orthorhombic distrontium cuprate in Immm, Ga on the Cu site (Ga(Cu)), 1 in 5; DFT-HSE06 (remark: doubtful: the average over energy may be far from the value at the Fermi level itself, and can even change the other way); density of states within about 0.4 eV of the Fermi energy: 0.106 states/eV per atom
trigonal Mn3LiS4F2 in P-3m1, Sn on the Mn site (Sn(Mn)) (next to 3 F and 3 S), 1 in 9; DFT-r2SCAN (remark: doubtful: it includes the strain energy of another functional's geometry); substitution energy: 1.5 eV
SrWO4 in P2/c, (010) surface, 17.3 Å film; PET-OMat-S (machine-learned potential); surface energy γ: 0.6 J/m²
MgFeF4 in C2/c, (001) surface, 3.6 Å film; DFT-PBEsol; highest spin magnetic moment among all atomic sites: 3.423 μ_B
Ga4SiGeTe2 in I-4; HSEsol; direction-averaged hole mass mh (harmonic mean): 0.146 mₑ
monoclinic Sc3AsSe2 in C2/m, (010) surface plane, 17.2 Å film; DFT-r2SCAN; workfunction: 3.4 eV
tetragonal ordered MgS0.8Se0.2 in I4/mmm; DFT-r2SCAN; formation energy per atom: -1.6 eV per atom
monoclinic AlGa5As5Sb in Pm, Zn on the Al site (Zn(Al)), 1 in 4; DFT-r2SCAN; substitution energy: 0.9 eV
monoclinic ZnN6 in C2; DFT-PBEsol; direction-averaged hole mass mh (harmonic mean): 1.768 mₑ
tetragonal Pt2Ta in I4/mmm, Co on the Pt site (Co(Pt)), 1 in 18; DFT-r2SCAN; unit-cell edge length a: 3.372 Å; lattice parameter c: 8.449 Å; mean distance between the dopant and its 10 nearest neighbours: 2.689 Å; ΔV_atom/V_atom: -0.852 %
TiPo in P63/mmc; DFT-HSE06 (remark: doubtful: it includes the strain energy of another functional's geometry); formation energy per atom: -0.2 eV per atom
monoclinic Nb2HfTe6 in C2/m; PET-OMat-S (machine-learned potential) (remark: doubtful: it includes the strain energy of another functional's geometry); formation energy per atom: -0.6 eV per atom